Simulation summary

We ran r2SCAN meta-GGA on CaYZn4 (space group Imm2) and found that its density is 5.37 g cm⁻³, its E_hull (compound itself excluded from the hull) is 6 meV atom⁻¹, its E_coh per atom is 2.39 eV per atom and its density of states at the Fermi level is 0.55 per eV per atom.